Q: What does r²SCAN+rVV10 give for Cs3Ag3Bi2 (R-3m)?
A: The hole effective mass m_h* in the (001) plane is 0.75 mₑ and the hole effective mass along c is 0.81 mₑ.